DFT results

ZnAl7 [P4/mmm, no. 123] by PET-OMAD-S (machine-learned potential) → elastic modulus C44 37.29 GPa
Zr3Ta5C8 [R-3m, no. 166] by MACE-MPA-0 (machine-learned potential) → elastic modulus C44 236.2 GPa
Na2Al2SiGe [P4mm, no. 99] by PET-OMat-S (machine-learned potential) → elastic modulus C44 22.65 GPa
face-centered cubic Rh by DFT-r2SCAN → elastic modulus C44 199.2 GPa [observed: C44 = 184 GPa (fcc, 300 K)]
CoPtNi6 [P4/mmm, no. 123] by SevenNet-l3i5 (machine-learned potential) → elastic modulus C44 110.6 GPa
TiTaCSi [R3m, no. 160] by MACE-MPA-0 (machine-learned potential) → elastic modulus C44 54.03 GPa, Poisson's ratio (Hill) 0.337, polycrystalline P-wave velocity 5.462 km s⁻¹, v_t (polycrystal) 2.707 km s⁻¹, θ_D from elastic constants 379.6 K
WNi2Al [Fm-3m] by DFT-PBEsol → elastic modulus C44 115.5 GPa, Poisson's ratio (Hill) 0.392
CaSrSn2O6 [P4/mmm, no. 123] by rigid-ion Morse (force field) → elastic modulus C44 83.08 GPa, Poisson's ratio (Hill) 0.254, polycrystalline P-wave velocity 6.953 km s⁻¹, v_t (polycrystal) 3.994 km s⁻¹, θ_D from elastic constants 558.9 K
AuAsO2 [R-3m] by PET-OMat-S (machine-learned potential) → elastic modulus C44 10.17 GPa, Poisson's ratio (Hill) 0.400, polycrystalline P-wave velocity 3.974 km s⁻¹, v_t (polycrystal) 1.621 km s⁻¹, θ_D from elastic constants 222.2 K
BiRuAl2O6 [R3] by SevenNet-0 (machine-learned potential) → elastic modulus C44 56.59 GPa, Poisson's ratio (Hill) 0.316, polycrystalline P-wave velocity 5.548 km s⁻¹, v_t (polycrystal) 2.877 km s⁻¹, θ_D from elastic constants 437.4 K
Zn2SnSiO6 [R3] by MACE-MPA-0+D3(BJ) (machine-learned potential) → elastic modulus C44 14.53 GPa, Poisson's ratio (Hill) 0.388
AgBiPI [R3m, no. 160] by DFT (LDA) (remark: doubtful) → elastic modulus C44 12.76 GPa, Poisson's ratio (Hill) 0.388, polycrystalline P-wave velocity 3.128 km s⁻¹, v_t (polycrystal) 1.337 km s⁻¹, θ_D from elastic constants 153.1 K
Al4PAs3 [R3m, no. 160] by PET-MAD-S 1.6 (machine-learned potential) → elastic modulus C44 36.25 GPa, Poisson's ratio (Hill) 0.255, estimated Vickers hardness (empirical correlation) 6.224 GPa, polycrystalline P-wave velocity 6.088 km s⁻¹, v_t (polycrystal) 3.490 km s⁻¹, θ_D from elastic constants 410.0 K
w-AlN by MACE-MPA-0+D3(BJ) (machine-learned potential) → elastic modulus C44 105.8 GPa, Poisson's ratio (Hill) 0.248, estimated Vickers hardness (empirical correlation) 16.30 GPa, polycrystalline P-wave velocity 9.932 km s⁻¹, v_t (polycrystal) 5.749 km s⁻¹, θ_D from elastic constants 869.8 K [observed: C44 = 118 GPa, Poisson's ratio = 0.25 (ceramic, 298 K), Vickers hardness = 12 GPa (ceramic, hot-pressed), longitudinal speed of sound = 10127 m/s (wurtzite), transverse speed of sound = 6.27 km/s (ceramic, density 3.23 g/cm3), Debye temperature = 950 K (wurtzite, 0 K, calorimetric)]
CoCuAl2 [R3m, no. 160] by EAM (force field) (remark: doubtful: it relaxed to a cell whose proportions differ from the given one's by over 8%) → elastic modulus C44 34.28 GPa, Poisson's ratio (Hill) 0.325, polycrystalline P-wave velocity 5.069 km s⁻¹, v_t (polycrystal) 2.580 km s⁻¹, θ_D from elastic constants 357.0 K
Zr3Si3N8 [R3, no. 146] by PET-MAD-S 1.6 (machine-learned potential) → elastic modulus C44 73.65 GPa, Poisson's ratio (Hill) 0.282, polycrystalline P-wave velocity 7.685 km s⁻¹, v_t (polycrystal) 4.238 km s⁻¹, θ_D from elastic constants 619.2 K